rev-vdW-DF2 predicts that H transfer from adsorbed CH$_3$CH$_2$OH to adsorbed acac, giving Hacac* + CH$_3$CH$_2$O*, on Ru(0001) (Hacac: acetylacetone (enol), acac: acetylacetonate) (remark: this method missed its lab check) has a transition-state energy relative to the separately adsorbed reactants of 0.08 eV.
optB88-vdW//rev-vdW-DF2 predicts that the elementary step cyclo[C(CHCH)CHCHCHCHCH]* + O* -> cyclo[C(CHCH)CCHCHCHCH]* + OH* on the Mo(321) surface (remark: the same calculation in rev-vdW-DF2 missed its lab check; the barrier may be too low, as DFT didn't follow the whole path; a lower minimum lies just before the saddle) has a transition-state energy relative to the separately adsorbed reactants of 1.42 eV.
r²SCAN+rVV10//rev-vdW-DF2 gives the reaction CH2CC* + O* → CHCC* + OH* on Ir(211) (remark: the same calculation in rev-vdW-DF2 missed its lab check) a transition-state energy relative to the separately adsorbed reactants of 2.22 eV.